## ordered LiBSe1.5S0.5 (C2)
PBEsol+SOC results
remark: doubtful: it includes the strain energy of another functional's geometry
ΔE_mix vs. I-42d LiBSe2 and I-42d LiBS2: 1.353 meV per atom